With HSE06 hybrid DFT, we obtain for an O vacancy with 2 N in place of 2 O beside it near the interface of orthorhombic HfO2(100) on amorphous SiO2 (at a depth of 0.7 Å in orthorhombic HfO2, measured from interface 1) (remark: one site in one model; a metastable level; the defect moves or rebonds away from this site; includes a wider rearrangement of the stack; this method missed its lab check) a transition level above valence band of orthorhombic HfO2 (0/-1) of 5.66 eV and a transition level above valence band of orthorhombic HfO2 (-1/-2) of 5.18 eV.